Computed values

Formula & System & Theory & Remark & Reaction energy E_rxn, non-interacting separate adsorbates [eV] \\
\hline
surface reaction CH3CH2OH(ads) → CH2CH2OH(ads) + H(ads) on Ir(111) precovered with 1.9 ethylcyclopentadienyl groups per nm² & supercell area of 1.61 nm² & rev-vdW-DF2 & not checked against measurements & 0.02 \\
RhCl(PF3)2* + Si* -> Rh(PF3)2* + SiCl* on Rh (100) & - & optB88-vdW//rev-vdW-DF2 & this method puts whole depositions too far uphill; a bond is so stretched that an adsorbate may be little more than its pieces; a ligand is bound by another atom than usual & -0.06 \\